Calculated properties

According to r²SCAN, MgHgPb2As3P in P1 (remark: without LO-TO splitting) has an ω$_{max}$(Γ) of 335 cm-1. According to r²SCAN+rVV10, RuTeF in P3m1 (remark: without LO-TO splitting) has an ω$_{max}$(Γ) of 317 cm-1. At the r²SCAN level, Ba$_2$TiMnSe$_6$ in P-3m1 (remark: not the ground state; without LO-TO splitting) shows an ω$_{max}$(Γ) of 301 cm-1. At the GGA-PBEsol level, Li$_2$PtO$_3$ in C2/m (+0.75% [100] uniaxial strain) (remark: without LO-TO splitting) shows an ω$_{max}$(Γ) of 594 cm-1.